First-principles data

crystal & symmetry & functional & result \\
\hline
Fe3Ga & I4/mmm & r²SCAN & average Bader charge of Fe 0.03 e; average Bader charge of Ga -0.08 e \\
AuCuPt & I4mm & r²SCAN & 5d orbital population per Pt atom (occupied states) 9.2; barycentre of the filled part of the Pt 5d band referenced to the Fermi energy -2.80 eV; 3d orbital population per Cu atom (occupied states) 9.8; barycentre of the filled part of the Cu 3d band referenced to the Fermi energy -2.42 eV; 5d orbital population per Au atom (occupied states) 9.7; barycentre of the filled part of the Au 5d band referenced to the Fermi energy -4.51 eV \\
Ca4H14Mg3 & P-62m & HSE & calculated direct gap Eg^dir 4.29 eV; calculated band gap with SOC 4.21 eV \\
Mg2CoRhSb2 & Ibam & r²SCAN & net magnetic moment μ 0.20 μ_B/atom \\
C12H12Cl4N2Pt & P-1 & r2SCAN+rVV10 & calculated band gap 1.07 eV \\
C19H18ClNO & P-1 & r2SCAN+rVV10 shifted to the HSE06 gap & refractive index at 589 nm at 39° to the c axis 1.73; refractive index at 589 nm for light polarized at 43° to a 1.89; refractive index at 589 nm for light polarized at 47° to a 1.93 \\
FeHf6Si2 & P-62m & r²SCAN & calculated band gap with SOC 0.00 eV \\
Cl4LiPd & P-1 & r2SCAN+rVV10 & enthalpy of formation -1.14 eV per atom \\